At the level of a collision-limit estimate on PBE0-D3(BJ), the gas-phase reaction NbF5(NH3) → NbF5 + NH3 (remark: not checked against measurements) shows a log10 of an upper bound on the high-pressure rate constant in s⁻¹ (200 °C) of 4.8, a log10 of an upper bound on the high-pressure rate constant in s⁻¹ (300 °C) of 6.9 and a log10 of an upper bound on the high-pressure rate constant in s⁻¹ (400 °C) of 8.3.